Calculated properties

[MACE-MPA-0 (machine-learned potential)] orthorhombic WVO4 [#65], +2.4% strain along the [100] axis, no transverse cell relaxation (remark: doubtful: it relaxed to a cell whose proportions differ from the given one's by over 8%): E(ε) − E(0) = 7.967 meV per atom, uniaxial stress (tension positive) = 9.026 GPa